First-principles data

r2SCAN+rVV10 predicts that C24H24N10O2Pd (P-1) has an electrons per atom (filled shells, Pd 4d) of 8.6, a band centre from the valence band top (filled shells, Pd 4d) of -2.20 eV, an electrons per atom (filled shells, C 2p) of 2.6, a band centre from the valence band top (filled shells, C 2p) of -5.77 eV, an electrons per atom (filled shells, O 2p) of 5.0 and a band centre from the valence band top (filled shells, O 2p) of -4.65 eV.
r2SCAN predicts that Ga2CuPd4Fe (P4/mmm) has an electrons per atom (filled shells, Ga 4s) of 1.2, a band centre from the Fermi level (filled shells, Ga 4s) of -7.33 eV, an electrons per atom (filled shells, Ga 4p) of 2.4 and a band centre from the Fermi level (filled shells, Ga 4p) of -3.92 eV.
r2SCAN gives DyKO2 (R-3m) an electrons per atom (filled shells, K 3p) of 6.0, a band centre from the valence band top (filled shells, K 3p) of -12.21 eV, an electrons per atom (filled shells, Dy 5d) of 1.3, a band centre from the valence band top (filled shells, Dy 5d) of -1.63 eV, an electrons per atom (filled shells, O 2p) of 5.0 and a band centre from the valence band top (filled shells, O 2p) of -1.07 eV.
r2SCAN+rVV10 predicts that PdTeSe (P3m1) has an electrons per atom (filled shells, Pd 4d) of 9.0, a band centre from the Fermi level (filled shells, Pd 4d) of -3.87 eV, an electrons per atom (filled shells, Te 5s) of 1.9, a band centre from the Fermi level (filled shells, Te 5s) of -11.74 eV, an electrons per atom (filled shells, Te 5p) of 3.9 and a band centre from the Fermi level (filled shells, Te 5p) of -3.66 eV.